crystal  system  method  remark  result
Se vacancy near the interface of amorphous HfO2 on monolayer WSe2  1.6 Å from interface 1 on the monolayer WSe2 side, 3-fold W-coordinated site  HSE06+D3(BJ)  one site in one model; this method missed its lab check  isotropic 183W hyperfine parameter at the most spin-polarized atom in charge state -1 -25.7 MHz
W on In's site with added H near the interface of amorphous HfO2 on amorphous In3GaZn2O8  3.0 Å into the amorphous In3GaZn2O8 from interface 1  HSE06 hybrid DFT  one site in one model; the passivant doesn't stay bonded at the defect; this method missed its lab check  isotropic 183W hyperfine parameter at the most spin-polarized atom in charge state +3 -76.1 MHz